Computed values

When CsPbBr3 (Pnma) is measured, the density is 4.87 g/cm³ (orthorhombic, 300 K). When cesium lead bromide (CsPbBr3) [Pnma] is calculated with HSE06+D3, the calculated least direct gap is 3.81 eV, the calculated band gap with spin-orbit coupling is 3.18 eV, the density is 5.32 g/cm³ and the energy above competing phases is -8 meV/atom.

We ran r²SCAN on Nb2Co3Ge [P63/mmc] and found that its shear modulus is 95 GPa and its Young's modulus is 246 GPa.